Formula & Symmetry & Theory & Magnetic moment per atom [μB per atom] \\
\hline
IrTaZn & Cmcm, No. 63 & DFT-PBEsol & 0.00 \\
antimony oxybromide (SbOBr) & C2/m, No. 12 & r2SCAN+D4 & 0.00 \\